Computed values

MnSbTe (space group No. 198) / r2SCAN meta-GGA / volume 26.4 Å³/atom
Na$_2$CdO$_2$ (space group No. 137) / r2SCAN meta-GGA / volume 15.0 Å³/atom
Cs2CuAuI6 (space group I4/mmm) / r²SCAN+rVV10 / volume 39.3 Å³/atom
EuNiAl$_4$Si$_2$ (space group No. 123) / r2SCAN meta-GGA / volume 17.2 Å³/atom